SnWO5 (space group No. 26) / r2SCAN (remark: doubtful: it includes the strain energy of another functional's geometry) / energy of formation -1.90 eV per atom
Sn2GeSi5 (space group No. 156) / optB88-vdW (remark: doubtful: it includes the strain energy of another functional's geometry) / energy of formation 0.18 eV per atom
Sc2Ti2O7 (space group Fd-3m) / PBEsol / energy of formation -3.30 eV per atom
VS2 (space group P63/mmc) / LDA (remark: doubtful: it includes the strain energy of another functional's geometry) / energy of formation -1.08 eV per atom
ZrTiMoSi6 (space group No. 3) / MACE-MPA-0 (machine-learned potential) / energy of formation -0.49 eV per atom
LaYLu2O6 (space group No. 164) / r2SCAN (remark: doubtful: it includes the strain energy of another functional's geometry) / energy of formation -3.80 eV per atom
GdFe2Sb2 (space group No. 139) / PBE / energy of formation -0.24 eV per atom
Mn3GaN (space group No. 221) / r2SCAN (remark: doubtful: it includes the strain energy of another functional's geometry) / energy of formation -0.26 eV per atom
NaPb2Se6I (space group No. 225) / PBE / energy of formation 0.26 eV per atom
Sr2TiRuO6 (space group No. 123) / PBE / energy of formation -2.46 eV per atom
MnInO3 (space group No. 160) / PBEsol (remark: not the ground state) / energy of formation -1.67 eV per atom
Er2GdOsGe3 (space group Cmcm) / PBE+U / energy of formation -0.69 eV per atom